DFT results

Formula & Symmetry & Method & Largest spin moment on one atom [μB] \\
\hline
Mo$_{2}$VSe$_{2}$Te$_{4}$ & P3m1 & hybrid DFT (HSE06) & 1.434 \\